Calculated properties

V$_2$RuSi [Ama2] by DFT-r2SCAN -> reflectivity (450 nm) 58 %, reflectivity (550 nm) 60 %, reflectivity (633 nm) 60 %, reflectivity (650 nm) 61 %
Zr$_6$RuSb$_2$ [P$\bar{6}$2m] by DFT-r2SCAN -> reflectivity (450 nm) 48 %, reflectivity (550 nm) 53 %, reflectivity (633 nm) 54 %, reflectivity (650 nm) 54 %